Simulation summary

Formula; Space group; Theory; Result
SrAgAl2; R3m; r2SCAN; "average Bader charge of Sr 1.36 e; average Bader charge of Ag -1.93 e; average Bader charge of Al 0.28 e"
YGaSi; Imma; r2SCAN; bulk modulus K 89 GPa
monoclinic Cs3PtP2; #15; r²SCAN+rVV10; D(EF) with spin-orbit interaction 0.13 per eV per atom
hexagonal Th5Pb3; #193; r2SCAN; "mean Bader basin volume V_Bader of Th 30.5 Å³; mean Bader basin volume V_Bader of Pb 35.0 Å³"
tetragonal MgTa4Ir5; #123; r2SCAN; "CIELAB lightness L* 77; CIELAB a* -2; CIELAB b* -3; C* value in CIELAB color space 4"
orthorhombic CsNpNbO6; #74; r²SCAN+U; magnetic moment 0.00 μB/atom
orthorhombic Cs2Mg3SiAs4; #21; r²SCAN+rVV10 shifted to the HSE06 gap; "a-axis refractive index at 589 nm 3.08; b-axis refractive index at 589 nm 2.90; c-axis refractive index at 589 nm 3.08"
orthorhombic Cu3Au4Ga; #51; r2SCAN; "unscreened Drude plasma energy 7.33 eV; smallest eigenvalue of the unscreened plasma frequency tensor 7.00 eV; localized surface plasmon resonance quality factor −ε1/ε2 at 633 nm 1.8; percentage of solar radiation absorbed by an opaque slab 22 %; visible light transmittance of a 10 nm film 41 %; hyperbolic window width 0.00 eV"
rhombohedral Sc2Mg2Pt3; #166; r2SCAN; "rigidity modulus 41.9 GPa; Young's modulus 111 GPa; Poisson's coefficient ν 0.33; volumetric mass density 9.28 g/cm3; inverse volume compressibility 108 GPa; A^U 0.32"
monoclinic Y2AgZn2; #12; r2SCAN; "CIELAB lightness L* 80; CIELAB a* 1; CIELAB b* 9; C* value in CIELAB color space 10"
tetragonal CePaS4; #141; r2SCAN; CBM effective mass 5.70 mₑ
monoclinic BaTmFe4O7; #4; r²SCAN+U; "shortest Fe–O distance 1.88 Å; shortest Tm–O distance 2.20 Å; shortest Ba–O distance 2.72 Å"
monoclinic LaYSc3; #12; r2SCAN; ΔEf 0.10 eV/atom
monoclinic Ag2Zn4Ga; #12; r2SCAN; "plasma energy 6.88 eV; Fermi-surface rms average of vF 11.6 ×10⁵ m/s; λ × ρ0 12.7 ×10⁻¹⁶ Ω m²; smallest intraband plasma frequency 6.66 eV; largest principal plasma frequency 7.18 eV; figure of merit ρλ along the optimal transport axis 12.1 ×10⁻¹⁶ Ω m²"
tetragonal La2Ni3IrSi4; #99; r2SCAN; density of states at the Fermi level 0.58 per eV per atom
orthorhombic Rh3PdGa2; #26; r2SCAN; "single-crystal elastic constant C44 52.7 GPa; single-crystal elastic constant C55 74.7 GPa; single-crystal elastic constant C66 89.0 GPa"
monoclinic Li4CoSiO6; #5; r²SCAN+U; cell volume per atom 7.8 Å3/atom
orthorhombic CaRhGa2; #63; r2SCAN; "unscreened Drude plasma energy 5.11 eV; smallest eigenvalue of the unscreened plasma frequency tensor 3.45 eV; lowest plasmon frequency 13.81 eV; localized surface plasmon resonance quality factor −ε1/ε2 at 633 nm 0.74; percentage of solar radiation absorbed by an opaque slab 37 %; visible light transmittance of a 10 nm film 42 %"
Sc2ZrN2; Immm; HSE06; calculated VBM–CBM gap 0.00 eV
rhombohedral GaGeSe; #166; r²SCAN+rVV10 shifted to the HSE06 gap; "refractive index in the long-wavelength limit 3.02; ε∞ 9.14; index of refraction n for 589 nm light 3.32; long-wavelength birefringence 0.078; Δn at 589 nm 0.020; E_onset (direct absorption, α = 1/μm) 1.15 eV"
C7H4N4S; P21/c; r²SCAN+rVV10; "DOS effective mass md* of the conduction band 7.5 mₑ; electron effective density of states (Nc) at room temperature 5.2e+20 cm⁻³; splitting between the lowest and second-lowest conduction bands 0.00 eV; valence-band hole effective mass 3.6 mₑ; m*_DOS,h 3.3 mₑ; effective density of states at the valence band edge at room temperature 1.5e+20 cm⁻³"
BaSr3Pt8; R3m; r2SCAN; ΔEf -0.92 eV/atom
Sc2Hf4Ga3N3; C2/c; r2SCAN; "zz component of the Sc electric-field-gradient tensor in its principal axis system 1.14 ×10²¹ V/m²; electric field gradient asymmetry η at the scandium nucleus 0.30; absolute value of the nuclear quadrupole coupling constant of scandium 6.06 MHz; Sc NQR frequency ν_NQR (highest line) 1.29 MHz"
monoclinic LaCH; #12; r2SCAN; "average Bader charge of La 1.74 e; average Bader charge of C -1.01 e; average Bader charge of H -0.74 e"